tetragonal NbPt₂ (I4/mmm) by optB86b-vdW → wavenumber of the lowest-lying optical phonon at the Brillouin zone centre (negative if imaginary) 109.6 cm-1
cubic K₂O₆SnTa (Fm3̄m) by GGA-PBEsol → wavenumber of the lowest-lying optical phonon at the Brillouin zone centre (negative if imaginary) 149.3 cm-1